Calculated properties

| crystal | symmetry | functional | refractive index at 589 nm with excitons |
|---|---|---|---|
| Ca2GeSiN4 | I-4 | HSE06+BSE | 2.359 |